Computed values

V_C near the interface of SiO2 on the polar faces of 4H-SiC, 6.4 Å into the 4H-SiC from interface 1, the Si face, (0001), of 4H-SiC against SiO2, at a site bonded to 4 Si
functional: HISS
remark: one site in one model; the same calculation in HSE06 missed its lab check
+2/+1 CTL referenced to the 4H-SiC VBM: 1.91 eV
+1/0 CTL referenced to the 4H-SiC VBM: 1.98 eV
0/-1 CTL referenced to the 4H-SiC VBM: 3.12 eV
-1/-2 CTL referenced to the 4H-SiC VBM: 3.18 eV